DFT results

rev-vdW-DF2 gives the reaction AlH3Br* → AlH3* + Br* on Al-terminated D023-ZrAl3(110) a Al-Br distance in the transition state (breaking bond) of 3.17 Å, a magnitude of the transition state's imaginary frequency (rigid slab) of 45 cm-1, a net Bader charge on the adsorbate in the transition state of -1.87 e and a zero-point correction to the forward barrier of -0.03 eV.